Calculated properties

[PBE+D3(BJ)] SnTiS4 [P2/m, #10], sheet, number of layers: 1 (remark: doubtful: the gap is so narrow that the bands may be crossed or inverted): theoretical band-gap energy = 0.0 eV
[MACE-MPA-0 (machine-learned potential)] Ga4B2P5Sb [P3m1, #156], zinc incorporated on the gallium sublattice (site 2 of 4), 1/16 substitution: substitution energy E_sub = 0.4 eV
[PET-OMat-S (machine-learned potential)] Al2GaAs3 [I-4m2, #119]: average volume per atom = 24 Å³/atom
[DFT (PBEsol)] (110) L10 CuAu surface [P4/mmm, #123], d_slab = 10.0 Å: average nearest-neighbor distance = 2.637 Å, slab thickness between the outermost nuclei = 8.017 Å, minimum nearest-neighbour distance = 2.618 Å